DFT results

| Compound | Space group | Method | Energy of formation [eV/atom] | expt. |
|---|---|---|---|---|
| GaF₃ (gallium trifluoride) | R3̄ | r2SCAN+D4 | -2.83 | GaF3 (R-3c): formation enthalpy -278 kcal/mol (single crystal, 298 K) |
| NiS₂ (nickel disulfide) | R3̄m | DFT-r2SCAN | -0.36 | NiS2 (Pa-3): formation enthalpy -133.89 kJ/mol (298 K) |